Computed values

1. additional Cl atom in a-TaC, in one cell, at the most stable site, with nearby atoms Ta 2.44, Ta 2.56, Ta 2.64, C 2.69 Å away: r²SCAN (remark: a most stable site has a host atom moved to another place, and a lower one may have been missed; a learned potential made the glass) lowest of the three Cl vibrational frequencies with host atoms fixed 154 cm^-1, rigid-host ν_vib(Cl) for the middle of the three modes 239 cm^-1, vibration frequency of the stiffest of the three chlorine modes in a static host 320 cm^-1
2. additional Cl atom in a-Ru70Ta30, in one cell, at the highest saddle of the easiest endless path, with nearby atoms Ru 2.27, Ru 2.28, Ru 2.31, Ta 2.46, Ru 2.60, Ru 2.69, Ta 2.93 Å away: r²SCAN (remark: a learned potential made the glass; no mode is imaginary here, as the unstable one also moves the host) lowest of the three Cl vibrational frequencies with host atoms fixed 231 cm^-1, rigid-host ν_vib(Cl) for the middle of the three modes 289 cm^-1, vibration frequency of the stiffest of the three chlorine modes in a static host 344 cm^-1
3. an extra Cl atom in amorphous Ru80P20, in one cell, at the highest saddle of the easiest endless path, with nearby atoms Ru 2.20, Ru 2.24, Ru 2.24, Ru 2.27, Ru 2.29, Ru 2.74 Å away: r²SCAN (remark: a learned potential made the glass; no mode is imaginary here, as the unstable one also moves the host) lowest of the three Cl vibrational frequencies with host atoms fixed 263 cm^-1, rigid-host ν_vib(Cl) for the middle of the three modes 371 cm^-1, vibration frequency of the stiffest of the three chlorine modes in a static host 398 cm^-1